Compound, Space group, System, Functional, Surface energy [J/m²]
(100) MgNiSi surface, Pnma, no spin, r²SCAN, 1.36
MgBeSi, F-43m, (100) surface, r²SCAN, 1.26
(100) BaZnClF₃ surface, Cmc2₁, -, r²SCAN, 0.31
(101̄) Ti₄N₃ surface, P2/c, -, r²SCAN, 1.75
(021) AgSn₂SbTe₂Se₂ surface, Cmmm, -, r²SCAN+rVV10, 0.38
(210) Sr₂AlIrO₆ surface, Fm3̄m, -, r²SCAN, 1.51
(011̄) Cs₇Cu₇O₁₂(O₂)₂ surface, P1̄, -, r²SCAN+U, 0.15
MoReSi2, P21, (10-1) surface, r²SCAN, 2.40
(011) HfZrNbAl surface, Amm2, -, r²SCAN, 1.88
ScCuZnAsP, P3m1, (01-12) surface, r²SCAN, 0.73
(011̄2) calcite lutetium orthoborate surface, -, -, r²SCAN, 1.15
Cs6Ta5ReOCl4F30, P1, (13-1) surface, r²SCAN+rVV10, 0.18